Computed values

We ran PBEsol on Mg2Cd4SeTe5 in P3m1 and found that its Debye temperature from elastic constants is 169.1 K. When VCuPd2 in P4/mmm is calculated with RPA@r2SCAN (remark: doubtful: the cell and its end members may not have kept one structure), the mixing enthalpy with respect to P4/mmm VCu3 and P4/mmm VPd3 is -108.7 meV per atom.